Computed values

We ran PBE0-D3(BJ) on r²SCAN+rVV10 geometries on one NH3 molecule in SiBCN (amorphous, 8 at% H, model formula Si<sub>28</sub>B<sub>24</sub>N<sub>54</sub>C<sub>8</sub>H<sub>10</sub>) (at the bottleneck of one simulation cell, centered 1.35 Å from the nearest atom of the unperturbed glass, shortest guest–host contact N···H 1.63 Å) (remark: not checked against measurements; the glass is a bond-switching model; for the intact gas, which may also react with the glass; the gas only turns or shifts at the saddle; the barrier is only a lower bound for its path; a lower path may be missing) and found that its barrier to permeation (highest point of the easiest path through the glass, relative to the free gas) is 0.46 eV and its barrier to diffusion (highest point of the easiest path through the glass, relative to the lowest site) is 2.40 eV.
We ran r²SCAN on r²SCAN+rVV10 geometries on one Xe atom in hydrogenated amorphous silicon carbide (SiC:H) with 42% H (modelled as Si40C44H60) (at one cell's bottleneck, centred 1.59 Å from the nearest atom of the undisturbed glass, closest contact Xe to H 2.15 Å) (remark: not checked against measurements; the glass is a bond-switching model) and found that its barrier to permeation (highest point of the easiest path through the glass, relative to the free gas) is 3.36 eV and its barrier to diffusion (highest point of the easiest path through the glass, relative to the lowest site) is 2.36 eV.